## Mo<sub>2</sub>VO<sub>6</sub> (P4<sub>2</sub>/mnm, tetragonal)
harmonic phonons in HSE06 (with PBEsol+U's Born charges) results
rms vibrational amplitude of oxygen along a single axis at 298 K with the HSE06 hybrid functional: 0.071 Å
average O phonon frequency (HSE06): 456 cm-1

## Mg<sub>2</sub>TeO<sub>5</sub> (C2/c, monoclinic)
harmonic phonons in HSE06 (as a correction to r²SCAN's) results
rms vibrational amplitude of oxygen along a single axis at 298 K with the HSE06 hybrid functional: 0.075 Å
average O phonon frequency (HSE06): 484 cm-1

## Gd2S3-type scandium(III) oxide
harmonic phonons in HSE06 (as a correction to r²SCAN's) results
rms vibrational amplitude of oxygen along a single axis at 298 K with the HSE06 hybrid functional: 0.077 Å
average O phonon frequency (HSE06): 429 cm-1

## orthorhombic CaVO3 (Pnma)
harmonic phonons in HSE06 (with PBEsol+U's Born charges) results
rms vibrational amplitude of oxygen along a single axis at 298 K with the HSE06 hybrid functional: 0.078 Å
average O phonon frequency (HSE06): 423 cm-1